Computed values

1. WC-type MoP, +0.75% shear deformation between [11-20] and [1-100]: MACE-MPA-0 (machine-learned potential) frequency of the lowest Γ-point optical mode (negative values denote imaginary frequencies) 197.6 cm-1
2. trigonal BaSr2As2 (P-3m1): DFT-PBEsol bulk elastic modulus 31 GPa
3. tetragonal TaPt8 (I4/mmm), under uniaxial strain of -0.8% in the [100] direction: DFT-r2SCAN frequency of the lowest Γ-point optical mode (negative values denote imaginary frequencies) 89.21 cm-1
4. tetragonal CrCoNi2 (P4/mmm): MACE-MPA-0 (machine-learned potential) cell volume per atom 11.2 Å³ per atom